Computed values

polar o-phase (Pca21) HfO2 (101) film with 7 layers of metal ions and vacuum on both sides, without surface passivation, polar axis along [001] by r2SCAN+rVV10 (remark: not checked against measurements; it may have no barrier to the lower form; only metastable) -> mean cation–anion bond length in cation layer 7 (numbered from the positively polarized face) 2.063 Å
polar o-phase (Pca21) Hf0.5Zr0.5O2 (101) film with 8 layers of metal ions and vacuum on both sides, polar axis along c, alternating Hf and Zr planes, 2 H2O adsorbed on each surface and 1 H⁺ transferred from the positive to the negative surface per 37 Å² cell by r2SCAN+rVV10 (remark: not checked against measurements) -> mean cation–anion bond length in cation layer 7 (numbered from the positively polarized face) 2.142 Å, mean cation–anion bond length in cation layer 8 (numbered from the positively polarized face) 2.124 Å
polar o-phase (Pca21) ZrO2 (011) film with 8 layers of metal ions and vacuum on both sides, polar axis ∥ c, biaxial strain ε = +1.5%, uncapped, P+ and P− faces as in the as-cut film by r2SCAN+rVV10 (remark: not checked against measurements; the film left that phase as it relaxed, and what it became depends on the search) -> mean cation–anion bond length in cation layer 7 (numbered from the positively polarized face) 2.146 Å, mean cation–anion bond length in cation layer 8 (numbered from the positively polarized face) 2.122 Å